First-principles data

Crystal  Space group  Method  Result
BaHoFe4O7  P1  r²SCAN+U  mean electron effective mass 7.50 m_e
Ag2Au5Zn4  #2  r2SCAN meta-GGA  volume 17.3 Å³/atom
CaZnZr2N4  #63  HSE06 hybrid DFT  calculated least direct gap 1.68 eV; calculated band gap with spin-orbit coupling 1.43 eV
Sr3Ta2VO9  #164  r²SCAN+U  electron density of states mass 1.5 m_e; effective density of conduction states at 300 K 4.6e+19 per cm³; distance to the next conduction band of its spin 0.18 eV; hole mass 2.3 m_e; hole density of states mass 5.7 m_e; effective density of valence states at 300 K 3.4e+20 per cm³
Rb3K2IrO6  C2/m  HSE06 hybrid DFT  calculated band gap 1.03 eV
RhSn2  #140  r2SCAN meta-GGA  electrons per atom (filled shells, Rh 4d) 8.5; band centre from the Fermi level (filled shells, Rh 4d) -2.80 eV; electrons per atom (filled shells, Sn 5s) 1.4; band centre from the Fermi level (filled shells, Sn 5s) -7.44 eV; electrons per atom (filled shells, Sn 5p) 2.4; band centre from the Fermi level (filled shells, Sn 5p) -3.84 eV
BiNbO4 (bismuth orthoniobate)  #15  r2SCAN meta-GGA  distance to the next valence band 0.08 eV
Gd2Mn3Sb4S12  P-1  r2SCAN meta-GGA  distance to the next valence band of its spin 0.12 eV
Tl2AgAlCl6  #164  r²SCAN+rVV10  electron mass (in the ab plane) 0.69 m_e; electron mass (along c) 0.76 m_e
K2SrGeO4  #82  r2SCAN meta-GGA  field gradient Vzz (Sr) 8.86 ×10²¹ V/m²; field gradient's asymmetry (Sr) 0.00; quadrupole coupling size (Sr) 65.3 MHz; highest NQR line (Sr) 10.9 MHz; field gradient Vzz (Ge) 3.74 ×10²¹ V/m²; field gradient's asymmetry (Ge) 0.00
K2CeW3O12  #166  r2SCAN meta-GGA  field gradient Vzz (W) -20.8 ×10²¹ V/m²; field gradient's asymmetry (W) 0.70
Y5Ni3  #193  r2SCAN meta-GGA  width of hyperbolic range 0.00 eV; mean interband ε2 from 800 to 2500 nm 46
BaRh4B4  P42/n  r2SCAN meta-GGA  formation energy -0.46 eV/atom
Ra2PbF6  #71  r2SCAN meta-GGA  mean Bader basin volume (Ra) 27.9 Å³; mean Bader basin volume (Pb) 21.8 Å³; mean Bader basin volume (F) 16.3 Å³
C11H12BrClN2O2  #2  HSE06 hybrid DFT  calculated band gap 3.86 eV
Rb2YZn3F12  #166  r2SCAN meta-GGA  plasma frequency 1.37 eV; rms Fermi velocity 2.47 ×10⁵ m/s; resistivity times mean free path 66.0 ×10⁻¹⁶ Ω m²; lowest plasma frequency 0.08 eV; highest plasma frequency 1.68 eV; resistivity times mean free path along best axis 44.0 ×10⁻¹⁶ Ω m²
TaFeGe  #189  r2SCAN meta-GGA  elastic constant (C11) 297 GPa; elastic constant (C12) 118 GPa; elastic constant (C13) 157 GPa; elastic constant (C33) 254 GPa; elastic constant (C44) 135 GPa
Al2(HPO3)3 (aluminium phosphite)  #176  r2SCAN meta-GGA  electron density of states mass 2.3 m_e; effective density of conduction states at 300 K 8.6e+19 per cm³; distance to the next conduction band 0.00 eV; hole mass 8.2 m_e; hole density of states mass 13 m_e; effective density of valence states at 300 K 1.1e+21 per cm³
ZnFe2O4 (zinc iron oxide)  #156  r²SCAN+U  electron mass (in the ab plane) 2.0 m_e
KSbBr2F4  #84  r2SCAN meta-GGA  mean Bader basin volume (K) 21.2 Å³; mean Bader basin volume (Sb) 10.1 Å³; mean Bader basin volume (Br) 40.7 Å³; mean Bader basin volume (F) 17.4 Å³
Hf4O  #64  r2SCAN meta-GGA  formation energy -1.18 eV/atom
La2Ni3PtSn4  P-4m2  r2SCAN meta-GGA  plasma frequency 4.32 eV; rms Fermi velocity 4.97 ×10⁵ m/s; resistivity times mean free path 13.8 ×10⁻¹⁶ Ω m²; lowest plasma frequency 3.80 eV; highest plasma frequency 4.56 eV; resistivity times mean free path along best axis 12.3 ×10⁻¹⁶ Ω m²
SrYAgSn  #216  r2SCAN meta-GGA  states at the Fermi level 0.39 per eV per atom
CsLi2CeCl6  #148  r²SCAN+U  site moments (Ce) 0.99 μB